Simulation summary

PBEsol predicts that orthorhombic LaYAl$_2$O$_6$ in Imm2 has a mean atomic volume of 10 Å3/atom.
PBE predicts that MgZn3Se4 in Pmm2 has a mean atomic volume of 24 Å3/atom.